First-principles data

Q: What does DFT (r2SCAN) give for a ScTi2Al5(101) slab (space group I4/mmm)?
A: The WF is 4.17 eV.

Q: What does DFT (r2SCAN) give for an Y3Rh(011) slab (space group Pnma)?
A: The WF is 2.99 eV.

Task: estimate the DFT (r2SCAN) result for a Fe3Co(212) slab (space group P4/mmm).
Answer: WF 4.16 eV

Q: What does DFT (r2SCAN) give for a Sc2Re2B2C(31-2) slab (space group C2/m)?
A: The WF is 4.16 eV.

Task: estimate the DFT (r2SCAN) result for an Au5Tl(20-21) slab (space group P6/mmm).
Answer: WF 4.39 eV

Task: estimate the DFT (r2SCAN) result for a LaCo4B(11-22) slab (space group P6/mmm).
Answer: WF 3.36 eV

Q: What does DFT (r2SCAN) give for a CuAl2-type Ta2Ni(111) slab (without spin polarization)?
A: The WF is 4.23 eV.

Q: What does DFT (r2SCAN) give for the (102) surface of CuPN2 (space group I-42d)?
A: The WF is 5.50 eV.

Task: estimate the DFT (PBEsol) result for the (10-11) surface of Nb4AlC2 (space group P63/mmc).
Answer: WF 4.03 eV

Task: estimate the DFT (r2SCAN) result for the (100) surface of gamma-TiAl (space group P4/mmm).
Answer: WF 4.40 eV

Q: What does DFT (r2SCAN) give for the (113) surface of CaRh5P3 (space group Cmcm)?
A: The WF is 4.33 eV.

Q: What does DFT (r2SCAN) give for an YZrFe4(110) slab (space group F-43m)?
A: The WF is 3.69 eV.